* HgHI (No. 1), sheet, N = 2 layers: HSE06+D3 vertical height h between the lowest and highest atoms 20.56 angstrom, average interlayer distance d 11.49 angstrom
* SiAs, neutral Si vacancy (site 2 of 3) in a sheet, 36-atom cell: r²SCAN vertical height h between the lowest and highest atoms 4.753 angstrom, average outward displacement of the defect's nearest neighbors -0.629 angstrom, maximum host-atom displacement 1.935 angstrom